Simulation summary

## bare Pt(111), one impact of a neutral 4 eV Xe atom, incident at 45° from the normal, on a line that passes 0.92 Å from Pt at the top and 1.05 Å from Pt at the top, slab at 0 K, at the moment of the greatest force on the projectile
PBEsol on r2SCAN geometries results
remark: not checked against measurements; one trajectory, not a mean
potential energy relative to the slab at rest and the projectile at infinity: 1.50 eV

## adsorbate-free W(100), one impact of a neutral 15 eV He atom, incident along the normal, on a line that passes 1.36 Å from W at the top and 1.23 Å from W 1.5 Å below the top, slab at 0 K, at the moment of the greatest force on the projectile
PBEsol on r2SCAN geometries results
remark: not checked against measurements; one trajectory, not a mean
potential energy relative to the slab at rest and the projectile at infinity: 10.92 eV

## clean Si(100) surface with the p(2×2) buckled-dimer reconstruction, one impact of a neutral 25 eV Ar atom, incident along the normal, on a line that passes 1.31 Å from Si 0.7 Å below the top and 0.90 Å from Si 1.4 Å below the top, slab at 0 K, at the moment of the greatest force on the projectile
PBEsol on r2SCAN geometries results
remark: not checked against measurements; one trajectory, not a mean
potential energy relative to the slab at rest and the projectile at infinity: 9.69 eV

## clean m-HfO₂(1̄11), one impact of a neutral 25 eV Ne atom, incident along the normal, aimed at a point 0.1 Å from the highest Hf atom, on a line that passes 1.69 Å from O at the top and 0.10 Å from Hf 0.9 Å below the top, slab at 0 K, at the moment of the greatest force on the projectile
RPBE on r2SCAN geometries results
remark: not checked against measurements; one trajectory, not a mean
potential energy relative to the slab at rest and the projectile at infinity: 23.13 eV

## adsorbate-free Ru(0001), one impact of a neutral 15 eV Ar atom, normal incidence, aimed 0.1 Å from the topmost Ru atom, impact parameters 0.10 Å to top-layer Ru and 1.48 Å to Ru lying 2.0 Å below the top, slab temperature 0 K, at maximum force on the projectile
PBEsol on r2SCAN geometries results
remark: not checked against measurements; one trajectory, not a mean
potential energy relative to the slab at rest and the projectile at infinity: 10.82 eV

## adsorbate-free Cu(111), one impact of a neutral 25 eV Ar atom, incident along the normal, aimed at a point 0.1 Å from the middle of the widest gap between the top atoms, on a line that passes 1.36 Å from Cu at the top and 1.47 Å from Cu at the top, slab at 0 K, at the moment of the greatest force on the projectile
PBEsol on r2SCAN geometries results
remark: not checked against measurements; one trajectory, not a mean
potential energy relative to the slab at rest and the projectile at infinity: 12.36 eV

## NH₂- and NH-terminated a-Si₃N₄ (rearranged structure), one impact of a neutral 25 eV Ar atom, incident along the normal, aimed at a point 0.1 Å from the middle of the widest gap between the top atoms, on a line that passes 1.87 Å from H 2.1 Å below the top and 0.54 Å from N 3.1 Å below the top, slab at 0 K, at the moment of the greatest force on the projectile
RPBE on r2SCAN geometries results
remark: not checked against measurements; one trajectory, not a mean; a learned potential made the glass
potential energy relative to the slab at rest and the projectile at infinity: 9.81 eV

## Si0.5Ge0.5(100)-(2×1), with one Cl on each dimer atom, one impact of a neutral 25 eV Ar atom, incident along the normal, aimed at a point 0.1 Å from the highest atom, which is Cl, on a line that passes 0.10 Å from Cl 2.0 Å above the top and 0.75 Å from Ge at the top, slab at 0 K, at the moment of the greatest force on the projectile
r2SCAN+rVV10 on r2SCAN geometries results
remark: not checked against measurements; one trajectory, not a mean
potential energy relative to the slab at rest and the projectile at infinity: 13.96 eV

## graphite cut parallel to the (0001) plane, one impact of a neutral 30 eV Ar atom, incident along the normal, aimed at a point 0.1 Å from the middle of the widest gap between the top atoms, on a line that passes 1.32 Å from C at the top and 1.36 Å from C at the top, slab at 0 K, at the moment of the greatest force on the projectile
RPBE on r2SCAN geometries results
remark: not checked against measurements; one trajectory, not a mean
potential energy relative to the slab at rest and the projectile at infinity: 16.77 eV

## GaN(0001), with three Cl for every four top Ga atoms, one impact of a neutral 25 eV Ne atom, incident along the normal, on a line that passes 1.42 Å from Cl 1.8 Å above the top and 0.16 Å from Ga 0.1 Å below the top, slab at 0 K, at the moment of the greatest force on the projectile
PBEsol on r2SCAN geometries results
remark: not checked against measurements; one trajectory, not a mean
potential energy relative to the slab at rest and the projectile at infinity: 9.76 eV

## adsorbate-free Mo(110), one impact of a neutral 35 eV Ar atom, incident along the normal, on a line that passes 0.87 Å from Mo at the top and 0.84 Å from Mo 2.1 Å below the top, slab at 0 K, at the moment of the greatest force on the projectile
RPBE on r2SCAN geometries results
remark: not checked against measurements; one trajectory, not a mean
potential energy relative to the slab at rest and the projectile at infinity: 19.89 eV

## rearranged form of amorphous SiO2 with F, one impact of a neutral 5 eV H atom, incident along the normal, on a line that passes 0.56 Å from F 1.4 Å below the top and 0.92 Å from Si 2.3 Å below the top, slab at 0 K, at the moment of the greatest force on the projectile
r²SCAN results
remark: not checked against measurements; one trajectory, not a mean; a learned potential made the glass
potential energy relative to the slab at rest and the projectile at infinity: 3.70 eV